Simulation summary

PET-OMat-S (machine-learned potential) run on Ge7C5 (#146) (remark: without LO-TO splitting) finished: highest zone-center phonon = 835 cm-1
PBE+D3(BJ) run on LiSbBr4 (#166) (remark: without LO-TO splitting) finished: highest zone-center phonon = 233 cm-1
LDA run on half-Heusler LuPtBi (F-43m) (remark: without LO-TO splitting) finished: highest zone-center phonon = 134 cm-1
PET-OMat-S (machine-learned potential) run on NbTi3Si2Ge2 (#47) (remark: without LO-TO splitting) finished: highest zone-center phonon = 357 cm-1